1. Rb5GaAs2 (R-3m): r2SCAN+rVV10 mean Bader charge (Rb) 0.50 e, mean Bader charge (Ga) 0.04 e, mean Bader charge (As) -1.26 e
2. MnNi2ZnN (P4/mmm): r2SCAN wavelength (dip in reflectance) 510 nm, reflectance (dip in reflectance) 39 %
3. Lu3NiGa5 (P-62m): r2SCAN (remark: metallic, and in good metals electrons carry most of the heat) electronic thermal conductivity by Wiedemann Franz at 300 K 26 W/(m K), bulk over shear modulus 1.37, longitudinal sound speed 4.51 km/s, transverse sound speed 2.75 km/s, mean sound speed 3.04 km/s, Debye temperature 345 K, minimum lattice thermal conductivity 0.81 W/(m K)
4. IrInGe (Pnma): HSE06 calculated band gap 0.0 eV
5. KNdSiSe4 (P2_1): r2SCAN+rVV10 (remark: 4f levels left out) energy above hull 0.0 meV/atom, density 4.43 g/cm³
6. Ir8Cu (I4/mmm): r2SCAN (remark: metallic, and in good metals electrons carry most of the heat) bulk over shear modulus 1.89, longitudinal sound speed 5.26 km/s, transverse sound speed 2.93 km/s, mean sound speed 3.26 km/s, Debye temperature 403 K, minimum lattice thermal conductivity 1.1 W/(m K)
7. GeF2 (C2/c): HSE06 calculated band gap 5.0 eV
8. Y6Rh5Ir (Cmmm): r2SCAN electrons per atom (filled shells, Y 4d) 2.0, band centre from the Fermi level (filled shells, Y 4d) -2.60 eV, electrons per atom (filled shells, Rh 4d) 8.4, band centre from the Fermi level (filled shells, Rh 4d) -2.44 eV, electrons per atom (filled shells, Ir 5d) 8.1, band centre from the Fermi level (filled shells, Ir 5d) -2.64 eV
9. LaNi4In (F-43m): r2SCAN reflectance (450 nm) 45 %, reflectance (550 nm) 49 %, reflectance (633 nm) 54 %, reflectance (650 nm) 56 %
10. Ag3Au4Al (P4/mmm): r2SCAN mean Bader basin volume (Ag) 16.1 Å³, mean Bader basin volume (Au) 20.6 Å³, mean Bader basin volume (Al) 5.9 Å³
11. KMnPaSe4 (P21/m): r2SCAN+rVV10 (remark: Some of its fitted couplings may be false, so none of these values can be relied on) mean spins with what they induce (Mn) 5 μB
12. cadmium metagermanate (C2/c): r2SCAN distance to the next valence band 0.00 eV